First-principles data

Task: estimate the DFT-r2SCAN result for PdCu$_3$ [P6$_3$/mmc, #194].
Answer: basal-plane resistivity due to electron-phonon scattering at room temperature 3.048 uOhm cm, phonon resistivity ρ$_{ph}$ parallel to c at room temperature 2.859 uOhm cm, dimensionless electron–phonon coupling λ$_{el}$-ph 0.124 and conduction-electron mean free path at room temperature 30.97 nm